Calculated properties

When TaTiCo6 intermetallic (space group Pmm2) is calculated with PET-OMat-S (machine-learned potential), the cell volume per atom is 11.9 Å^3/atom.